Simulation summary

gas-phase dissociation AsH2(OEt)⁻ → AsH(OEt)⁻ + H / ωB97M-V//ωB97X-D3(BJ) (remark: not checked against measurements; the ion is at best metastable) / energy change on dissociation at 0 K: 1.54 eV
the gas-phase dissociation HfCl3(NC4H8)⁺ → HfCl2(NC4H8) + Cl⁺, ligand: pyrrolidino / ωB97M-V//ωB97X-D3(BJ) (remark: not checked against measurements) / energy change on dissociation at 0 K: 10.09 eV
gas-phase fragmentation reaction [SeO2(OH)]⁺ → [OH]⁺ + SeO2 / ωB97M-V//ωB97X-D3(BJ) (remark: not checked against measurements) / energy change on dissociation at 0 K: 3.59 eV
the gas-phase dissociation CH4⁺ → CH3⁺ + H / ωB97M-V//ωB97X-D3(BJ) (remark: not checked against measurements) / energy change on dissociation at 0 K: 1.72 eV
gas-phase dissociation InMe2(StBu)⁻ → InMe2⁻ + StBu / ωB97M-V//ωB97X-D3(BJ) (remark: not checked against measurements) / energy change on dissociation at 0 K: 2.56 eV
dissociation of gaseous GeH(CF3)⁻ into GeH and CF3⁻ / ωB97M-V//ωB97X-D3(BJ) (remark: not checked against measurements) / energy change on dissociation at 0 K: 2.57 eV
gas-phase dissociation acnac⁺ (rearranged) → CH3C(O)CHC(CH3)NCH2⁺ + H, parent molecule: the neutral radical of the 4-methylamino-3-penten-2-onato ligand / ωB97M-V//ωB97X-D3(BJ) (remark: not checked against measurements) / energy change on dissociation at 0 K: 3.97 eV
gas-phase reaction CrO2Cl(NH2)⁻ → CrO2(NH2)⁻ + Cl / ωB97M-V//ωB97X-D3(BJ) (remark: not checked against measurements; unsure, as CCSD(T) disagrees; the double hybrid and the other functionals disagree) / energy change on dissociation at 0 K: 3.68 eV